DFT results

Formula  Space group  Case  Theory  Remark  Result  experimental value
a single Hf adatom at a close-packed step of Nb(110)  -  -  transition-state theory on PBEsol  the same calculation in r2SCAN+rVV10 missed its lab check on barriers  rate per path of hopping on the terrace (25 °C) 2.2e+08 s⁻¹; rate per path of hopping on the terrace (100 °C) 1.2e+09 s⁻¹; rate per path of hopping on the terrace (250 °C) 8.2e+09 s⁻¹; rate per path of hopping on the terrace (400 °C) 2.4e+10 s⁻¹  -
wurtzite GaN  -  complex formed by a Mn-for-Ga substitution and a H interstitial, charge 0, spin 5/2, about C3v symmetry, nucleus: H with 1 N at 1.01 Å and 1 Mn at 1.90 Å, part of the defect, 1.9 Å from the atom with the most spin  r²SCAN on HSE06 geometries  -  isotropic ¹H hyperfine coupling a -4.92 MHz; axial ¹H hyperfine coupling b (A∥ = a + 2b) 12.9 MHz; net spin on the atom (in its Voronoi cell) 0.123 electrons  -
amorphous In-Ga-Zn oxide (In:Ga:Zn = 2:3:1)  -  Ga atom (neighbours O at 1.84, 1.87 and 1.98 Å; nearest metal Zn at 2.62 Å; 2.44 Å from the defect) with the most spin in its sphere at an O vacancy holding one H (charge 0; as H on metal; the missing O was bonded to 3 In; nearest metals In at 2.0 Å, In at 2.1 Å, Ga at 2.4 Å, In at 2.6 Å and Ga at 3.1 Å)  LAK on r²SCAN geometries  not checked against measurements; a learned potential made the glass; it may ionize in a larger cell; the isotropic part lacks core polarization; this form is never the stable one in HSE06  isotropic ⁶⁹Ga hyperfine coupling 2987 MHz; principal ⁶⁹Ga hyperfine value (smallest in size) 2905 MHz; principal ⁶⁹Ga hyperfine value (middle in size) 2910 MHz; principal ⁶⁹Ga hyperfine value (largest in size) 3147 MHz  -
a-SiO2 bearing 4.1 Si–CH3 groups per nm²  -  one impact of a neutral 25 eV Ar atom, incident along the normal, on a line that passes 1.54 Å from O 3.2 Å below the top and 1.40 Å from O 5.8 Å below the top, slab at 0 K, depths below the host's highest atom, negative above it  r²SCAN molecular dynamics  the total energy wasn't well conserved; one trajectory, not a mean; a learned potential made the glass  kinetic energy of the projectile (at 36.7 fs) 23.68 eV; kinetic energy of the projectile (at 42.9 fs) 20.81 eV; kinetic energy of the projectile (at 72.2 fs) 3.25 eV; kinetic energy of the projectile (at 106.7 fs) 1.03 eV; kinetic energy of the projectile (at 243.2 fs) 1.96 eV; kinetic energy of the projectile (at 340.7 fs) 1.94 eV  -
wurtzite AlN  -  Mg-for-Al substitution, net spin 1 μB at charge 0 and 0 μB at charge -1  DD-r²SCAN  -  transition level above valence band (0/-1) 1.17 eV; transition level below conduction band (0/-1) 5.48 eV  AlN (P63mc): defect level above the valence band 510 meV (for Mg, acceptor, approximate value, optical and electrical measurements); AlN (wurtzite, P63mc): defect level above the valence band 0.51 eV (for Mg, acceptor)
Cu  Fm-3m  Ge impurity on the (100) surface, unreconstructed, with the step along [011], on the vicinal (9 -1 1) surface with terraces 11.4 Å wide, one Ge per 7.6 Å of step  PBEsol  the same calculation in r2SCAN+rVV10 missed its lab check  binding energy to the step (from its best terrace site to its best step site, positive if it gathers at steps) 0.17 eV; change in the step energy per length (on moving the Ge from the terrace to the step) -23 meV/Å; log10 of the ratio of its best step site's occupancy to its best terrace site's (dilute Boltzmann estimate at 25 °C) 2.9; log10 of the ratio of its best step site's occupancy to its best terrace site's (dilute Boltzmann estimate at 200 °C) 1.8; log10 of the ratio of its best step site's occupancy to its best terrace site's (dilute Boltzmann estimate at 400 °C) 1.3  -
clean (001) face of HfO2 in the monoclinic phase  -  C atom (bonded to 2 H, O and C; one of 4 alike) of intact adsorbed Si(OEt)4, coverage 0.95 per nm²  HSE06 ΔSCF on r²SCAN+rVV10 geometries  its lab check passed, but had no case like this; the surface is metastable, as it has a lower form; partly dissociated, with a bond stretched by over 18%; at best metastable, as a reacted form is lower  core-level C 1s binding energy (from the vacuum level of the adsorbate-free surface, calibrated to one measured line) 292.01 eV  -
amorphous indium gallium oxide with an atomic In:Ga ratio of 1:2  -  Ga atom (bonded to 4 O; 3.25 Å from the defect) at interstitial H (charge -1; as a hydroxyl; nearest metals Ga at 2.5 Å, In at 2.7 Å, Ga at 3.1 Å, In at 3.2 Å and Ga at 3.2 Å)  LAK on r²SCAN geometries  such values missed their lab check; a learned potential made the glass; the structure isn't a minimum in HSE06; metals trap two of the electrons, and in HSE06 such forms are almost never as stable as charge +1; includes a lasting rearrangement of the glass; the sign means little, as η is near 1  quadrupole coupling C_Q of ⁷¹Ga -12.6 MHz  -
clean c-TaN(100) with a distorted structure  -  F atom (bonded to Ta of the surface; one of 4 alike) of reacted SF4 (split into S (on Ta) and 4 × F (on Ta)), coverage 0.65 per nm²  r²SCAN on r²SCAN+rVV10 geometries  the thin slab distorts; the surface is metastable, as it has a lower form; other products may be lower  Bader charge of F (ground state) -0.67 e; Bader charge of F (with the core hole, counting its charge) 0.00 e; adsorbate's gain of Bader electrons with the core hole (which overstates the charge transfer) 0.42; range of the initial-state F 1s shifts over the like atoms (highest less lowest) 0.16 eV  -
clean anatase TiO2(101)  -  Si atom (bonded to 3 H and N; one of 3 alike) of intact adsorbed trisilylamine, coverage 0.86 per nm²  HSE06 ΔSCF on r²SCAN+rVV10 geometries  not checked against measurements; at best metastable, as a reacted form is lower  core-level Si 2p3/2 binding-energy shift (relative to Si bonded to 3 H and N in gaseous SiH3(NSi2H6)) -0.24 eV  -
heavily phosphorus-doped ZnO (P63mc, 6.25% of the zinc replaced, 2.6×10²¹ dopant atoms/cm³)  -  periodic array of neutral dopants, at the undoped r2SCAN lattice, site symmetry m, no spin-orbit coupling  HSE06 on r²SCAN geometries  not checked against measurements  shift on doping of the lowest level into which the conduction band edge splits -2.419 eV; spectral weight of the lowest level into which the conduction band edge splits 11 %; shift on doping of the second-lowest level into which the conduction band edge splits 0.283 eV; spectral weight of the second-lowest level into which the conduction band edge splits 73 %  -
one added water molecule (whole or as two hydroxyls) in amorphous In-Ga-Zn oxide (In:Ga:Zn = 1:4:1)  -  Fermi level at the conduction band minimum, against water vapour  r²SCAN  a learned potential made the glass; not checked against measurements, and a related check on crystals missed; without dispersion  standard deviation over sites beside voids of the formation energy (charge 0, as two hydroxyls) 0.33 eV; standard deviation over sites beside voids of the formation energy (charge 0, as a whole molecule) 0.21 eV  -
Si diffusion along the Σ5 (001) twist grain boundary in fcc Ir  -  -  RPBE  the same calculation in r2SCAN missed its lab check; may depend on the cell's width  migration barrier of the Si interstitial or interstitialcy (along [310]) 2.22 eV; migration barrier of the Si interstitial or interstitialcy (along [-130]) 2.22 eV  -
clean C54-TiSi2(001) slab  -  surface Ti atom (bonded to 8 Si, and to 2 C of the adsorbate; level with the adsorbate-free surface's top heavy atom) beside intact adsorbed C2H2, coverage 0.64 per nm²  r²SCAN on r²SCAN+rVV10 geometries  the thin slab distorts; the surface is metastable, as it has a lower form  Bader charge of Ti (ground state) 1.29 e; Bader charge of Ti (with the core hole, counting its charge) 0.89 e  -
an antiparallel bilayer of CdI2-type ZnBr2 on SnS2 in AbC BaC stacking  -  sites lettered from the bottom, anions in capitals, strained to a common lattice  r²SCAN+rVV10  not checked against measurements  energy relative to AbC AcB stacking 0.73 meV per unit cell; interlayer spacing between the facing atomic planes 3.204 Å; electrostatic potential step (vacuum above minus below) 93.1 mV; interlayer shear mode of rigid layers 15.3 cm-1; interlayer breathing mode of rigid layers 30.2 cm-1; electron transfer from the lower layer to the upper -2.68 ×10¹² cm⁻²  -
NO adsorbed on Mo(110) already carrying 1.8 CH2CHCHCH2 adsorbates per square nanometre  -  1.12 nm² cell  rev-vdW-DF2  the layer rearranges into a lower form than its reference  shortest bond from adsorbate N to surface Mo 1.99 Å; shortest bond from adsorbate O to surface Mo 2.07 Å; N-O bond length within the adsorbate 1.47 Å  -